First-principles data

r²SCAN predicts that orthorhombic Zr5Co6Zn intermetallic [Immm] has a formation enthalpy of -0.27 eV atom⁻¹.
r²SCAN gives hexagonal lanthanum germanide La2Ge [P-62m] an elastic tensor component C11 of 76.0 GPa, an elastic tensor component C12 of 38.3 GPa, an elastic tensor component C13 of 31.6 GPa, an elastic tensor component C33 of 76.8 GPa and an elastic tensor component C44 of 24.2 GPa.
r²SCAN gives Sc2CO [Pmmn] an elastic tensor component C11 of 359 GPa, an elastic tensor component C12 of 90.4 GPa, an elastic tensor component C13 of 68.2 GPa, an elastic tensor component C22 of 369 GPa, an elastic tensor component C23 of 91.7 GPa and an elastic tensor component C33 of 338 GPa.
r2SCAN+rVV10 shifted to the HSE06 gap gives triclinic C20H44Li2N4 [P-1] a direct absorption edge (α = 1 μm⁻¹) of 4.43 eV, a calculated optical absorption onset relative to Eg of 0.09 eV, a direct absorption edge (α = 10 μm⁻¹) of 6.93 eV, a direct contribution to the absorption coefficient at 589 nm of 0.00 per μm and an ideal solar cell efficiency for a 0.5 μm thick absorber with direct absorption only of 0.0 %.